Computed values

When the CH2CH2CHCHCH ring adsorbed on Ru(10-11) is calculated with rev-vdW-DF2 (remark: this method missed its lab check), the formation energy w.r.t. CH4(g) + H2(g) is 3.21 eV.

We ran rev-vdW-DF2 on MoF2 on Si-terminated Mo5Si3(110) (remark: this method missed its lab check) and found that its formation energy E_f with respect to solid molybdenum and gaseous HF and H2 is -1.08 eV.

When cyclo[CCH(O)CH2CH2CCHCH2CH] adsorbed on Ir(111) is calculated with optB88-vdW//rev-vdW-DF2 (remark: the same calculation in rev-vdW-DF2 missed its lab check), the formation energy w.r.t. H2O(g) + CH4(g) + H2(g) is 6.71 eV.

When a single H2 molecule in an interstitial position in low-density (5.24 g/cm³) amorphous InGaZnO4 (mean over sites beside voids, Fermi level at the conduction band minimum, against H2 gas) is calculated with HSE06 (relaxed in HSE06) (remark: a learned potential made the glass; not checked against measurements), the defect formation energy (DFE) for q = 0, H2 in molecular form is -0.03 eV.

We ran r2SCAN+rVV10//rev-vdW-DF2 on the C(CHC)CCCHCHCH ring adsorbed on Mo(321) (remark: the same calculation in rev-vdW-DF2 missed its lab check) and found that its formation energy w.r.t. CH4(g) + H2(g) is 7.13 eV.

We ran rev-vdW-DF2 on Rh(cyclo[C(CHCH3)CHCHCHCH]) adspecies on the (111) surface of rhodium (remark: this method missed its lab check) and found that its formation energy E_f with respect to solid rhodium and gaseous CH4 and H2 is 6.20 eV.

We ran HISS on amorphous Ga2O3 with one O atom replaced by F (at an O site originally bonded to Ga at 1.83 Å, Ga at 1.91 Å, Ga at 1.92 Å, Fermi level at the conduction band minimum, against ½F2 and ½O2) (remark: a learned potential made the glass; not checked against measurements; one site in one model) and found that its defect formation energy E^f[X^q] for q = +1 is 1.29 eV.